HSE06@PBE run on HfSn2S2Se4 in Cm finished: computed band gap = 1.04 eV